Calculated properties

r2SCAN+rVV10 run on amorphous LaAlO3, reaction Al-O + H2O → Al-OH + H-O of one molecule with one Al-O bond, at one 1.71 Å bond picked for a low transition state, with the attacked Al bonded to 4 O, and the leaving O to 1 Al and 2 La at angles of 128° and 130° to the bond, in the product (remark: a learned potential made the glass; other bonds change too; the attacked bond doesn't fully break) finished: Bader charge of the attacked Al = 2.50 e, Bader charge of the leaving O = -1.48 e, Bader charge of the molecule's O = -1.44 e, Bader charge of the transferred H = 0.63 e